Q: What does DFT (PBEsol) give for ordered Mo0.5W0.5O3 in P-1, No. 2?
A: The calculated bandgap is 1.64 eV.

Q: What does PET-OMat-S (machine-learned potential) give for Mg2CaPAs in P3m1, No. 156 (remark: without LO-TO splitting)?
A: The ω_max(Γ) is 298 cm-1.